Calculated properties

Si: the Si(001) surface with 1 As, 2 B and 2 H added, structure 00c74e was studied in r²SCAN, where its total energy change from the initial state equals -1.25 eV.